Calculated properties

Q: What does PBEsol give for a neutral In vacancy (3-fold site) in In2NAs (R3m) (52-atom cell)?
A: The mean outward NN displacement Δr around the defect is 0.548 Å and the displacement d_max of the most displaced host atom is 0.554 Å.

Q: What does PBEsol give for a neutral Ru vacancy (site 2 of 2) in WMoRu6 (P-6m2) (24-atom cell)?
A: The mean outward NN displacement Δr around the defect is -0.013 Å and the displacement d_max of the most displaced host atom is 0.041 Å.

Q: What does PBEsol give for a neutral Sb monovacancy in K₃Au₃Sb₂ (R3̄m, rhombohedral) (32 atoms/cell)?
A: The mean outward NN displacement Δr around the defect is 0.116 Å and the displacement d_max of the most displaced host atom is 0.408 Å.

Q: What does PBE give for a neutral Ni vacancy in C16 Zr2Ni (I4/mcm) (24-atom cell)?
A: The mean outward NN displacement Δr around the defect is 0.005 Å and the displacement d_max of the most displaced host atom is 0.073 Å.

Q: What does PBEsol give for a neutral S monovacancy in CdHgSTe (R3m, rhombohedral) (28 atoms/cell)?
A: The mean outward NN displacement Δr around the defect is 0.068 Å and the displacement d_max of the most displaced host atom is 0.951 Å.

Q: What does PBEsol give for a neutral Ti monovacancy in TiNbC₂ (R3̄m, rhombohedral) (28 atoms/cell)?
A: The mean outward NN displacement Δr around the defect is 0.061 Å and the displacement d_max of the most displaced host atom is 0.078 Å.

Task: estimate the rev-vdW-DF2 result for neutral antisite Se on the W sublattice (site 3 of 3) in W₃MoS₄Se₄ (Pmm2, orthorhombic) (24 atoms/cell).
Answer: mean outward NN displacement Δr around the defect 0.143 Å and displacement d_max of the most displaced host atom 0.221 Å

Task: estimate the PBEsol result for neutral antisite C on the N sublattice (site 1 of 2) in Ta₆CN₂ (P312, trigonal) (27 atoms/cell).
Answer: mean outward NN displacement Δr around the defect 0.004 Å and displacement d_max of the most displaced host atom 0.015 Å

Task: estimate the PBE result for a neutral Na monovacancy in α-NaFeO2-type sodium indate (+2.4% biaxial epitaxial strain on (0001) (ordered-phase indexing), 28-atom simulation cell).
Answer: mean outward NN displacement Δr around the defect 0.087 Å and displacement d_max of the most displaced host atom 0.089 Å

Task: estimate the PBEsol result for a neutral Si monovacancy in yttrium disilicide (YSi₂) (P6/mmm, hexagonal) (24 atoms/cell).
Answer: mean outward NN displacement Δr around the defect -0.172 Å and displacement d_max of the most displaced host atom 0.172 Å

Q: What does PBE give for a neutral Ga monovacancy in ordered Al₀.₅Ga₀.₅N (R3̄m, rhombohedral) (28 atoms/cell)?
A: The mean outward NN displacement Δr around the defect is 0.117 Å and the displacement d_max of the most displaced host atom is 0.117 Å.

Task: estimate the r2SCAN+D3(BJ) result for a neutral Se-on-Te antisite (site 1 of 3) in Mo4SSe4Te3 (P3m1) (48-atom cell).
Answer: mean outward NN displacement Δr around the defect -0.039 Å and displacement d_max of the most displaced host atom 0.039 Å

Q: What does r2SCAN give for a neutral Pb monovacancy in PdPb₂ (I4/mcm, tetragonal) (24 atoms/cell)?
A: The mean outward NN displacement Δr around the defect is -0.029 Å and the displacement d_max of the most displaced host atom is 0.225 Å.

Q: What does PBEsol give for a neutral Ti monovacancy (site 1 of 3) in ZrTi₃Si₃Ge (Pm, monoclinic) (32 atoms/cell)?
A: The mean outward NN displacement Δr around the defect is -0.067 Å and the displacement d_max of the most displaced host atom is 0.136 Å.

Q: What does PBEsol give for a neutral N monovacancy (site 3 of 3) in Hf₃Zr₃CN₅ (P2/m, monoclinic) (24 atoms/cell)?
A: The mean outward NN displacement Δr around the defect is 0.043 Å and the displacement d_max of the most displaced host atom is 0.052 Å.

Task: estimate the PBEsol result for a neutral C monovacancy (next to 6 Ti) in TiNbAlC (P3̄m1, trigonal) (32 atoms/cell).
Answer: mean outward NN displacement Δr around the defect 0.068 Å and displacement d_max of the most displaced host atom 0.069 Å

Q: What does PBE+D3(BJ) give for a neutral S monovacancy in ordered SnSe₀.₅S₁.₅ (P3̄m1, trigonal) (36 atoms/cell)?
A: The mean outward NN displacement Δr around the defect is 0.059 Å and the displacement d_max of the most displaced host atom is 0.568 Å.

Task: estimate the PBE result for a neutral Al monovacancy in MgInAlO₄ (R3m, rhombohedral) (28 atoms/cell).
Answer: mean outward NN displacement Δr around the defect 0.206 Å and displacement d_max of the most displaced host atom 0.382 Å

Task: estimate the PBE+D3(BJ) result for a neutral S monovacancy (site 2 of 5) in Hf₂TaS₅Se (P3m1, trigonal) (36 atoms/cell).
Answer: mean outward NN displacement Δr around the defect 0.014 Å and displacement d_max of the most displaced host atom 0.030 Å

Task: estimate the PBEsol result for a neutral N vacancy (next to 4 Sc and 2 Y) in Y3Sc4InN8 (Pmmm) (32-atom cell).
Answer: mean outward NN displacement Δr around the defect 0.085 Å and displacement d_max of the most displaced host atom 0.119 Å

Q: What does PBEsol give for a neutral As monovacancy in Ga₃AlAsSb₃ (R3m, rhombohedral) (32 atoms/cell)?
A: The mean outward NN displacement Δr around the defect is -0.547 Å and the displacement d_max of the most displaced host atom is 2.107 Å.

Q: What does PBE give for neutral antisite Co on the Ti sublattice in TiCrCo₄ (F4̄3m, cubic) (24 atoms/cell)?
A: The mean outward NN displacement Δr around the defect is -0.033 Å and the displacement d_max of the most displaced host atom is 0.083 Å.

Q: What does PBEsol give for a neutral Ru monovacancy in RuRh (R3̄m, rhombohedral) (32 atoms/cell)?
A: The mean outward NN displacement Δr around the defect is -0.018 Å and the displacement d_max of the most displaced host atom is 0.024 Å.

Q: What does PBEsol give for a neutral O monovacancy (site 3 of 4) in ordered Cd₀.₂₅Mg₀.₇₅O (Pm, monoclinic) (32 atoms/cell)?
A: The mean outward NN displacement Δr around the defect is -0.023 Å and the displacement d_max of the most displaced host atom is 0.489 Å.

Q: What does PBE+D3(BJ) give for neutral antisite Ta on the Mo sublattice (next to 6 Te) in TaMo₃S₆Te₂ (P6̄m2, hexagonal) (36 atoms/cell)?
A: The mean outward NN displacement Δr around the defect is 0.056 Å and the displacement d_max of the most displaced host atom is 0.056 Å.

Q: What does r2SCAN give for a neutral Nb monovacancy (site 2 of 2) in ordered Ta₀.₂₅Nb₀.₇₅N (Imm2, orthorhombic) (32 atoms/cell)?
A: The mean outward NN displacement Δr around the defect is 0.037 Å and the displacement d_max of the most displaced host atom is 0.077 Å.

Task: estimate the r2SCAN result for neutral antisite P on the In sublattice (next to 3 As and 1 P) in In₂AlP₂As (P3m1, trigonal) (24 atoms/cell).
Answer: mean outward NN displacement Δr around the defect -0.049 Å and displacement d_max of the most displaced host atom 0.106 Å

Q: What does PBEsol give for a neutral Si vacancy in TaTiSi2 (R-3m) (28-atom cell)?
A: The mean outward NN displacement Δr around the defect is 0.015 Å and the displacement d_max of the most displaced host atom is 0.044 Å.

Task: estimate the r2SCAN result for a neutral In monovacancy (site 4 of 5) in In₅PAs₃Sb (Cm, monoclinic) (30 atoms/cell).
Answer: mean outward NN displacement Δr around the defect -0.406 Å and displacement d_max of the most displaced host atom 0.865 Å

Task: estimate the PBEsol result for neutral antisite Ga on the P sublattice (site 2 of 3) in In₄GaP₃As₂ (Cm, monoclinic) (30 atoms/cell).
Answer: mean outward NN displacement Δr around the defect 0.048 Å and displacement d_max of the most displaced host atom 0.095 Å

Task: estimate the r2SCAN result for a neutral Ta monovacancy in ordered Ta₀.₂Nb₀.₈N (P6̄m2, hexagonal) (40 atoms/cell).
Answer: mean outward NN displacement Δr around the defect 0.076 Å and displacement d_max of the most displaced host atom 0.157 Å

Task: estimate the PBEsol result for a neutral As monovacancy (next to 1 Al and 3 In) in ordered In₀.₅Al₀.₅As (R3m, rhombohedral) (32 atoms/cell).
Answer: mean outward NN displacement Δr around the defect -0.240 Å and displacement d_max of the most displaced host atom 0.331 Å